Calculations on Au₃NbSe₄ (P4̄3m, cubic) with PET-OMAD-S (machine-learned potential) yield a bulk modulus K of 36 GPa. Calculations on Li3Ag3Sn2 (Pmm2) (-1% biaxial strain in the (001) plane) with GGA-PBEsol yield a unit-cell edge length a of 4.649 Å, a b of 5.908 Å, a cell parameter along the c axis of 5.004 Å, a density of 7.031 g/cc, a ⟨dNN⟩ of 2.835 Å and a minimum distance from Li to its nearest neighbors of 2.818 Å. With rev-vdW-DF2, we obtain for WMoSe₂Te₂ (P6̄m2, hexagonal) (under biaxial strain of -0.5% in the (0001) plane) an electron effective mass of 0.45 m_0. With GGA-PBEsol, we obtain for LaB₆ (Pm3̄m, cubic) (pressure: 5 GPa) a unit-cell edge length a of 4.095 Å, a density of 4.929 g/cc, a ⟨dNN⟩ of 1.828 Å, a minimum distance from La to its nearest neighbors of 3.008 Å, a maximum first-shell bond length around lanthanum of 3.008 Å and a volumetric strain of -2.603 %. When LaB6 (CaB6 type, Pm-3m) at ambient pressure is measured, a = 4.154 Å. When LaB6 (cubic, CsCl type, Pm-3m) at ambient pressure is measured, the density is 4.72 g/cm³. Calculations on Ni₃Sn₂Bi₂ (Cm, monoclinic) (under biaxial strain of -2% in the (010) plane) with GGA-PBEsol (remark: doubtful: the k-mesh, or the interpolation on it, may be too coarse) yield a DOS within ~0.2 eV of EF of 0.426 states/eV per atom. With WC, we obtain for PdMoTe₄ (P3̄m1, trigonal) a DOS within ~0.2 eV of EF of 0.629 states/eV per atom. Calculations on CdCl₂ (R3̄m, rhombohedral) with GLLB-SC yield an electron effective mass of 0.44 m_0. With revPBE, we obtain for AlB2-type CaSi₂ a DOS within ~0.2 eV of EF of 0.527 states/eV per atom. With CHGNet 0.3.0 (machine-learned potential), we obtain for NbW₂Si₆ (Fmmm, orthorhombic) (uniaxial [001] strain of +2%) an atomic volume of 14.2 Å³/atom. Calculations on NbMoCo₆ (P6̄m2, hexagonal) with GGA-PBE (remark: doubtful) yield a spin polarization near the Fermi level of -1.77 %. With PET-OMat-S+D3(BJ) (machine-learned potential), we obtain for GeTi3O8 (P312) (-3% uniaxial strain along [0001]) a strain energy of 4.348 meV per atom and a uniaxial stress (tension positive) of -2.034 GPa. With r²SCAN+D3(BJ), we obtain for GaBNSb (P-6m2) a density of 4.735 g/cc, a ⟨dNN⟩ of 2.009 Å, a unit-cell edge length a of 3.480 Å and an average nearest-neighbor distance at the 3-coordinate Sb site of 2.009 Å. With DFT-LDA, we obtain for ZnTiWO6 (Cm) an atomic volume of 11.3 Å³/atom. With GGA-PBE, we obtain for CdZn₃O₄ (Pm, monoclinic) (under biaxial strain of -1.5% in the (001) plane) a unit-cell edge length a of 5.370 Å, a b of 3.305 Å, a cell parameter along the c axis of 5.989 Å, a density of 5.820 g/cc, a ⟨dNN⟩ of 2.013 Å and a minimum distance from Cd to its nearest neighbors of 2.180 Å. With GGA-PBE, we obtain for Na₃AsSe₃ (P2₁3, cubic) (at the lattice parameters of Na₃SbSe₃) a ⟨dNN⟩ of 2.701 Å and an average nearest-neighbor distance at the 3-coordinate As site of 2.437 Å. Calculations on SnGe2Si3N8 (Pm) with GGA-PBE yield an electron effective mass of 0.36 m_0.